DFT results

diamond cubic Si (space group Fd$\bar{3}$m), Cr$_{\mathrm{i}}$–Ga$_{\mathrm{Si}}$ complex, charge 0, spin 5/2, about C3v symmetry by HSE06 → N↑ − N↓ summed over all Cr atoms 3.98 electrons, N↑ − N↓ summed over all Ga atoms 0.06 electrons, N↑ − N↓ summed over all Si atoms 0.96 electrons